DFT results

At the r2SCAN+rVV10 level, non-crystalline BSiOx (B:Si = 57:43) (remark: a learned potential made the glass) shows an electronic dielectric constant of 2.14 and a static dielectric constant of 3.54.
According to r2SCAN+rVV10, non-crystalline aluminum lanthanum oxide (La/(Al+La) = 0.32) (remark: a learned potential made the glass) has an electronic dielectric constant of 3.31 and a static dielectric constant of 13.7.
At the r2SCAN+rVV10 level, amorphous Si76La18Al6 oxynitride with 59% N (remark: a learned potential made the glass) shows an electronic dielectric constant of 3.75 and a static dielectric constant of 11.6.
At the r2SCAN+rVV10 level, non-crystalline silicon magnesium oxide (Mg/(Si+Mg) = 0.23) (remark: a learned potential made the glass) shows an electronic dielectric constant of 2.20 and a static dielectric constant of 4.45.